DFT results

formula & system & method & remark & result \\
\hline
freestanding ZnO thin film with (101̄0) orientation and 6 cation layers derived from the wurtzite structure (P63mc) & 1 adsorbed NH₃ per face in a 2×1 cell (34 Å²) & r²SCAN+rVV10 & not checked against measurements; sensitive to the arrangement of H & average cation–NH₃ bond length for NH₃ coordinated to 1 cation on the lower-vacuum-level face 2.06 Å; atoms-in-molecules (AIM) charge averaged over NH₃ species bonded to 1 cation on the face with the lower-lying vacuum level 0.09 e; mean bond length of oxygen with 3 cation neighbours on the face of lower vacuum level E_vac 1.92 Å; average Bader charge QB of oxygen with 3 neighbouring cations at the face where the vacuum level is lower -1.25 e; mean bond length of oxygen with 4 cation neighbours on the face of lower vacuum level E_vac 1.97 Å; average Bader charge QB of oxygen with 4 neighbouring cations at the face where the vacuum level is lower -1.26 e \\
freestanding Hf₀.₅Zr₀.₅O₂ membrane with (001) faces and 6 cation layers, derived from the polar oIII polymorph (Pca2_1) & polar along c, alternating Hf/Zr cation planes, 26 Å² surface cell with 1 NH₃ added per face, faces named after the polarization direction as cut & r²SCAN+rVV10 & not checked against measurements; the film left that phase as it relaxed, and what it became depends on the search & avg. NH₃–cation bond length (NH₃ bound to 1 cation, negative polar face) 2.35 Å; average QTAIM charge of NH₃ with 1 cation neighbor at the surface with negative polarization charge 0.07 e; ⟨dM–O⟩ for μ_2-O at the negative polar surface 1.98 Å; mean Bader charge qB of oxygen with 2 cation neighbours at the negatively polarised face -1.25 e; ⟨dM–O⟩ for μ_4-O at the negative polar surface 2.21 Å; mean Bader charge qB of oxygen with 4 cation neighbours at the negatively polarised face -1.37 e \\
freestanding HfO₂ membrane with (111) faces and 5 cation layers, derived from the polar oIII polymorph (Pca2_1) & top and bottom surfaces each with 3 adsorbed NH₃ per 45 Å² cell, polar direction c & r²SCAN+rVV10 & not checked against measurements & mean bond distance of NH₃ with 1 neighboring cation at the surface with positive polarization charge 2.40 Å; mean Bader charge of NH₃ ligands bound to 1 cation on the face at the positive end of the polarization 0.02 e; mean bond distance from O to its 2 nearest-neighbor cations at the surface the polarization points toward 2.05 Å; average Bader charge of O_2c on the P+ surface -1.31 e; mean bond distance from O to its 3 nearest-neighbor cations at the surface the polarization points toward 2.12 Å; average Bader charge of O_3c on the P+ surface -1.33 e \\